DFT results

With r²SCAN, we obtain for an In atom (bonded to 6 O; to 5 O without the defect; 3.37 Å from the defect) at interstitial H (charge -1; as a hydroxyl; nearest metals Ga at 2.4 Å, Ga at 2.5 Å, Zn at 2.5 Å, Zn at 3.2 Å and In at 3.4 Å) in underdense amorphous InGaZnO₄ of density 4.75 g/cm³ (remark: such values missed their lab check, which had only other elements; a learned potential made the glass; metals trap two of the electrons, and in HSE06 such forms are almost never as stable as charge +1; includes a lasting rearrangement of the glass) a quadrupole coupling constant C_Q of ¹¹⁵In of 272 MHz and a quadrupole asymmetry parameter η of 0.69.